{"compound": "PdNiSi2", "space_group": "Pmn21", "system": "(100) surface, 5.1 Å film", "method": "DFT (PBE)", "surface energy σ [J/m2]": 1.40}
{"compound": "InGa2SbAs2", "space_group": "P3m1, #156", "system": "(11-20)-oriented surface, 6.3 Å film", "method": "DFT-LDA", "surface energy σ [J/m2]": 0.68}
{"compound": "AgFeAs", "space_group": "P4/nmm, #129", "system": "(001)-oriented surface, 6.0 Å film", "method": "MACE-MPA-0 (machine-learned potential)", "surface energy σ [J/m2]": 0.58}
{"compound": "TiMo", "space_group": "Cmmm, #65", "system": "(100)-oriented surface, 7.8 Å film", "method": "DFT (PBEsol)", "surface energy σ [J/m2]": 2.69}